## trigonal Se, under an applied pressure of 1 GPa
PBE+D3(BJ) results
lattice constant a: 3.979 Å
lattice constant c: 5.147 Å
density: 5.574 g/cm³
mean distance to the nearest neighbour: 2.453 Å
shortest distance from Se to its first shell of neighbours: 2.453 Å
longest distance from Se to its first shell of neighbours: 2.453 Å
measured: Se (gray (hexagonal), P3121) at ambient pressure: a = 4.36, c = 4.95 Å; Se (metallic, P3121) at ambient pressure: density 4.79 g/cm³ (298 K)